{"compound": "amorphous Ir45Ta55 with one Ir atom replaced by Mo", "system": "unweighted average over sites", "method": "DFT-r2SCAN", "remark": "not checked against measurements; a learned potential made the glass; only 2 sites gave a value; sites were chosen for an easy hop of the host's atom", "Eb(solute–V_Ir), neighbouring pair, positive for attraction [eV]": -0.16}